We ran DFT-r2SCAN on interstitial N in IrO2 [P42/mnm] (most stable site, N takes a site of O and pushes that atom out, N next to 1 O, host O displaced off the lattice sites) and found that its ħω_min of the three N normal modes (frozen host) is 61 meV, its N LVM energy (middle of 3 modes, fixed host) is 89 meV and its energy of the highest of the three local vibrational modes of N in a frozen host lattice is 122 meV.